We ran rVV10 on SnGeBi2S5 (space group R3m, rhombohedral) and found that its elastic constant C44 is 13.11 GPa and its Poisson's ratio (Hill average) is 0.323.